First-principles data

formula & symmetry & case & theory & remark & E$_{vac}$ − E$_{C}$ (HSE06) [eV] & HSE06 ionisation potential (IP) for the lowest-energy facet [eV] \\
\hline
Ba3Bi2O8 & R-3m & (11-20) surface & HSE06, as a correction to r2SCAN & the crystal distorts in a learned potential & 4.38 & 7.44 \\